First-principles data

According to optB88-vdW, tetragonal W2NbRu2Cu (P4mm) has an average DOS within approximately ±0.2 eV of the Fermi level of 0.959 states/eV per atom.